DFT results

Crystal, System, Theory, Remark, "Change in ionisation energy from the bare film (from the bulk band edge, mean of both faces) [eV]"
"slab model of the antipolar orthorhombic Pbca Hf0.5Zr0.5O2 (001) surface (free-standing, 6 cation layers)", "indexed with a = 10.0 Å, b = 5.2 Å, c = 5.1 Å, alternating Hf/Zr layers, coverage of 2 HF per 53 Å² surface cell on each side", one-shot HSE06 on r2SCAN+rVV10 orbitals and geometries, not checked against measurements; the bare film is only metastable; sensitive to the arrangement of H, -0.02